Computed values

At the PBE level, a substitutional iridium impurity at the platinum site (11-fold site) in Pt₅SbSi (P4/mmm, No. 123) (doped with 10% iridium) shows a density of states within about 0.4 eV of the Fermi level of 0.330 states/eV per atom.
According to LDA, NiTi2 (Fm-3m) has a density of states within about 0.4 eV of the Fermi level of 1.568 states/eV per atom.
At the r2SCAN level, TaNbP2 (Cm) shows a density of states within about 0.4 eV of the Fermi level of 0.188 states/eV per atom.
According to r2SCAN, a substitutional antimony impurity at the molybdenum site (site 2 of 3) in a sheet of TaMo₃Se₈ (1 out of 9) has a density of states within about 0.4 eV of the Fermi level of 0.301 states/eV per atom.
According to r2SCAN, Pt₂SSe₂Te (Pm, No. 6) has a density of states within about 0.4 eV of the Fermi level of 0.237 states/eV per atom.
At the r2SCAN level, K₂RuMoO₆ (P4/mmm, No. 123) shows a density of states within about 0.4 eV of the Fermi level of 0.320 states/eV per atom.
According to LDA, Nb3CN2 (C2/m) has a density of states within about 0.4 eV of the Fermi level of 0.405 states/eV per atom.
At the vdW-DF-cx level, FeRu (C2/m, No. 12) shows a density of states within about 0.4 eV of the Fermi level of 1.117 states/eV per atom, a Drude plasma energy (mean over directions) of 7.146 eV and a resistivity times mean free path, ρλ (mean over directions) of 4.723 10⁻¹⁶ Ω m².
At the PBE level, a neutral Hf vacancy in HfTaSi2 (R-3m) (28-atom cell) shows a density of states within about 0.4 eV of the Fermi level of 0.536 states/eV per atom.
At the PBEsol level, a substitutional silicon impurity at the germanium site in MnP-type PdGe (doped with 12.5% silicon) shows a density of states within about 0.4 eV of the Fermi level of 0.279 states/eV per atom.
At the LDA level, Mn₃Fe₃Co₂ (P4̄m2, No. 115) shows a density of states within about 0.4 eV of the Fermi level of 1.357 states/eV per atom, a spin polarisation near the Fermi level of 21.79 % and a largest spin moment on one atom of 2.369 μB.
At the PBE level, a neutral B vacancy (next to 2 C) in B13C2 (R-3m) (30-atom cell) shows a density of states within about 0.4 eV of the Fermi level of 0.138 states/eV per atom.
At the PBEsol level, Ta₂NbCN₂ (P1, No. 1) shows a density of states within about 0.4 eV of the Fermi level of 0.229 states/eV per atom.
At the PBEsol level, neutral interstitial palladium in fcc Pd (calculated in a cell of 27 atoms) (remark: doubtful) shows a density of states within about 0.4 eV of the Fermi level of 1.492 states/eV per atom.
At the r2SCAN level, Ruddlesden–Popper Sr₃V₂O₇ (I4/mmm, No. 139) (remark: doubtful: the average over energy may be far from the value at the Fermi level itself, and can even change the other way) shows a density of states within about 0.4 eV of the Fermi level of 0.305 states/eV per atom.
At the PBEsol level, a neutral Al-on-B antisite (site 1 of 2) in TaAlB4 (Pmmm) (24-atom cell) shows a density of states within about 0.4 eV of the Fermi level of 0.211 states/eV per atom.
At the r2SCAN level, a neutral missing manganese atom in LiMnAs (P4/nmm, No. 129) (calculated in a cell of 24 atoms) shows a density of states within about 0.4 eV of the Fermi level of 0.201 states/eV per atom, a spin polarisation near the Fermi level of 49.28 %, a net spin moment of the cell of 3.079 μB and a largest spin moment on one atom of 3.810 μB.
At the r2SCAN level, Si substituting for Ga (next to 3 P and 1 Sb) in Ga2PSb (P3m1) (1 in 18) shows a density of states within about 0.4 eV of the Fermi level of 0.151 states/eV per atom.
At the PBE level, AgAlTe₂ (R3̄m, No. 166) shows a density of states within about 0.4 eV of the Fermi level of 0.316 states/eV per atom.
According to PBEsol, rock-salt TiN has a density of states within about 0.4 eV of the Fermi level of 0.396 states/eV per atom.
According to PBEsol+D3(BJ), rock-salt LuS has a density of states within about 0.4 eV of the Fermi level of 0.397 states/eV per atom.
At the PBEsol level, a substitutional copper impurity at the magnesium site in Mg₄Ag₃Au (Im3̄m, No. 229) (1 out of 16) (remark: doubtful) shows a density of states within about 0.4 eV of the Fermi level of 0.315 states/eV per atom.
At the r2SCAN level, a neutral V-on-Ta antisite in TaV4Mo (F-43m) (24-atom cell) shows a density of states within about 0.4 eV of the Fermi level of 0.590 states/eV per atom.
At the LDA level, Hf₃W₃C₅N (P31m, No. 157) shows a density of states within about 0.4 eV of the Fermi level of 0.490 states/eV per atom and an energy of mixing from HfWN2 and HfWC2 in the P-6m2 structure of -36.49 meV/atom.
According to rev-vdW-DF2, CuAl2 (I4/mmm) has a density of states within about 0.4 eV of the Fermi level of 0.345 states/eV per atom.
According to PBE+rVV10L, a substitutional niobium impurity at the tantalum site in TiWTaC₃ (I4mm, No. 107) (1 out of 5) has a density of states within about 0.4 eV of the Fermi level of 0.333 states/eV per atom.
At the r2SCAN level, a neutral missing aluminum atom in Co₂Al (P3̄m1, No. 164) (calculated in a cell of 36 atoms) shows a density of states within about 0.4 eV of the Fermi level of 0.592 states/eV per atom, a spin polarisation near the Fermi level of -41.02 %, a net spin moment of the cell of 32.42 μB and a largest spin moment on one atom of 2.175 μB.
At the PBE level, Pd₂Si (P31m, No. 157) shows a density of states within about 0.4 eV of the Fermi level of 0.199 states/eV per atom.
At the PBE level, CdO (Fm-3m) shows a density of states within about 0.4 eV of the Fermi level of 0.049 states/eV per atom, a shear modulus (Hill average) of 44.83 GPa, a Young's modulus (Hill average) of 120.3 GPa, an elastic constant C11 of 183.6 GPa, an elastic constant C12 of 97.85 GPa and an elastic constant C44 of 46.20 GPa.
At the PBEsol level, a substitutional cobalt impurity at the copper site in ThCu₂ (P6/mmm, No. 191) (doped with 16.7% cobalt) shows a density of states within about 0.4 eV of the Fermi level of 0.764 states/eV per atom.
According to LDA, a substitutional iodine impurity at the selenium site (next to 3 Nb) in ScNbS₂Se₂ (P3m1, No. 156) (1 out of 8) has a density of states within about 0.4 eV of the Fermi level of 0.565 states/eV per atom.
According to LDA, Ge substituting for Si (site 1 of 2) in PtPdSi2 (Pmn21) (1 in 16) has a density of states within about 0.4 eV of the Fermi level of 0.268 states/eV per atom.